DFT results

- K4H4TeSSe2 in Cm, #8: optPBE-vdW computed E_gap 2.7 eV
- Mg2Cd3S5 in R-3m: DD-r2SCANH computed E_gap 2.2 eV
- LiHg2AlSe4 in I-4, +3% biaxial strain in the (110) plane: HSE06 computed E_gap 1.6 eV
- Mg2CdHgTe4 in Pm: DD-r2SCANH computed E_gap 1.8 eV
- CuAu-ordered CuAlS2: GGA-PBEsol computed E_gap 1.4 eV; vs measured: CuAlS2 (chalcopyrite, I-42d): band gap 3.49 eV (direct)
- CsYSSe in R3m: DD-RSH-CAM computed E_gap 3.4 eV
- RuZnGa2 in P4/mmm, #123: HSEsol+SOC computed E_gap 0.0 eV
- chalcopyrite ZnSnN2, ε_biax = +1% in the (001) plane, all other strains zero: r2SCAN+D3(BJ) computed E_gap 0.4 eV
- VSi in P2_13, #198, in the WSi lattice: PBEsol+DMFT computed E_gap 0.0 eV
- Ga2Al2BP5 in R3m, #160, ε_biax = +1.5% in the (10-10) plane, all other strains zero: HSE06 computed E_gap 1.5 eV
- Hf2TiSe4S2 in C2/m, #12: HSE06+D3(BJ) computed E_gap 0.8 eV
- Mg2Si in Fm-3m, +1% biaxial strain in the (110) plane: HLE17 computed E_gap 0.7 eV; vs measured: unstrained Mg2Si (antifluorite, Fm-3m): band gap 0.78 eV
- Cs2PbCl2At2 in I4/mmm, +1% uniaxial strain along [110]: LDA computed E_gap 1.8 eV
- LiScNiSi in F-43m, #216: PBEsol+DMFT computed E_gap 0.7 eV
- Al3AsSb2 in I-4m2, -1.2% biaxial strain in the (001) plane: optB86b-vdW computed E_gap 0.9 eV
- VNb4 in R-3m, #166, in the VMo4 lattice: vdW-DF computed E_gap 0.0 eV
- TiRh5 in Cmmm, +2% uniaxial strain along [001]: HISS computed E_gap 0.0 eV
- AgMnInS3 in P1, #1: HSE06 computed E_gap 1.7 eV
- CaZn2H3O3F3 in Cm, #8: DD-r2SCANH computed E_gap 8.3 eV
- In2Al5As4Sb3 in R3m, #160: revPBE0+SOC computed E_gap 0.7 eV
- Lu4O in Pm-3m, #221: HSE06 computed E_gap 0.0 eV
- CaSr2Sb2 in P-3m1, #164: vdW-DF3-opt1 computed E_gap 0.4 eV
- TaMoN2 in Pmn2_1, #31: HSE06 computed E_gap 0.0 eV
- IrN2 in P21/c: r²SCAN computed E_gap 0.5 eV